Calculated properties

Formula & Space group & System & Theory & Remark & net magnetic moment of the simulation cell (spin only) [μB] & Largest local spin magnetic moment μ_spin [μB] \\
\hline
ordered Ge0.5Si2.5N4 & I-4 & point defect Sb(Si) (site 2 of 2), 1 out of 10 & DFT (r2SCAN) & - & 1 & 0.188 \\
Zn5HgSe2Te4 & P3m1 & point defect Sb(Te) (site 3 of 4), 25% Sb doping & PBEsol+D3(BJ) & doubtful & 0.100 & 0.082 \\
MnAl2O4 spinel & - & neutral point defect v(Al), 28-atom supercell & DFT (r2SCAN) & doubtful & 0.001 & 3.970 \\
ordered WSe0.5Te1.5 & P3m1 & neutral point defect v(W) (next to 3 Se and 3 Te), 24-atom supercell & LAK & doubtful: the moment doesn't fit the electron count, so bands are partly filled on this k-mesh & 1.507 & 0.369 \\